Task: estimate the RPBE result for a single P atom adsorbed on Ag(100) (remark: not checked against measurements).
Answer: adatom binding energy relative to the free atom (negative = bound) -3.069 eV

Task: estimate the DFT (PBEsol) result for a single Hf atom adsorbed on Ir(111) (remark: the same calculation in r2SCAN+rVV10 missed its lab check on metal adatoms).
Answer: adatom binding energy relative to the free atom (negative = bound) -8.357 eV